compound  space group  case  theory  result
KNaNiF4  I4mm  -  r2SCAN meta-GGA  magnetization M 0.29 μB per atom
SiGe7  Amm2  +2% uniaxial strain along [010]  Tersoff (force field)  lowest optical phonon frequency at Γ (imaginary shown as negative) 109.5 1/cm